TM predicts that U$_2$RuGa$_8$ (space group #123) (remark: not the ground state) has a density of electronic states g(E) within roughly 0.4 eV on either side of the Fermi level of 0.790 states/eV per atom, a spin polarization P close to the Fermi level of 27.43 % and a largest local spin magnetic moment μ$_{spin}$ of 1.938 Bohr magnetons.
PBEsol gives an iridium-for-cobalt substitution (site 1 of 2) in Ti$_6$Co$_7$Al$_{16}$ (space group #225) (1/7 substitution) a density of electronic states g(E) within roughly 0.4 eV on either side of the Fermi level of 0.736 states/eV per atom.
HSE06 gives a neutral vacancy on the platinum sublattice in PtNi$_3$Al$_4$ (space group #139) (32-atom supercell) a density of electronic states g(E) within roughly 0.4 eV on either side of the Fermi level of 0.306 states/eV per atom.
PBEsol predicts that MgAl$_2$ (space group #70) has a density of electronic states g(E) within roughly 0.4 eV on either side of the Fermi level of 0.425 states/eV per atom.
HSE06 gives neutral antisite copper on the germanium sublattice in Cu$_5$Ge (space group #65) (36-atom supercell) a density of electronic states g(E) within roughly 0.4 eV on either side of the Fermi level of 0.243 states/eV per atom.
r²SCAN+SOC gives α′-Ag$_3$In (space group #221) a density of electronic states g(E) within roughly 0.4 eV on either side of the Fermi level of 0.285 states/eV per atom.
HSE06 gives a neutral Ta-on-As antisite (next to 1 As, 1 Mo, 2 Ta and 1 W) in TaW2MoAs6 (space group Cm) (30-atom cell) a density of electronic states g(E) within roughly 0.4 eV on either side of the Fermi level of 0.288 states/eV per atom.
r2SCAN gives YPd$_4$Zn$_8$ (space group #12) a density of electronic states g(E) within roughly 0.4 eV on either side of the Fermi level of 0.420 states/eV per atom.
LDA gives a germanium-for-carbon substitution in Nb$_2$AuC (space group #194) (1/8 substitution) a density of electronic states g(E) within roughly 0.4 eV on either side of the Fermi level of 0.628 states/eV per atom.
HSE06 gives Sc$_2$Rh$_4$Ag$_2$B (space group #139) a density of electronic states g(E) within roughly 0.4 eV on either side of the Fermi level of 0.219 states/eV per atom, a Voigt–Reuss–Hill shear modulus of 62.87 GPa, a Young's modulus (Voigt–Reuss–Hill average) of 167.5 GPa, a c$_{11}$ of 272.5 GPa, a c$_{12}$ of 73.34 GPa and a c$_{13}$ of 141.1 GPa.
LDA predicts that a neutral S vacancy (site 4 of 4) in TaMo2SnS8 (space group P-6m2) (36-atom cell) has a density of electronic states g(E) within roughly 0.4 eV on either side of the Fermi level of 0.181 states/eV per atom.
r2SCAN gives an iron-for-tungsten substitution in WSnS$_4$ (space group #8) (1/6 substitution) a density of electronic states g(E) within roughly 0.4 eV on either side of the Fermi level of 0.284 states/eV per atom, a spin polarization P close to the Fermi level of 0.58 %, a net spin magnetic moment per cell of 0.417 Bohr magnetons and a largest local spin magnetic moment μ$_{spin}$ of 1.907 Bohr magnetons.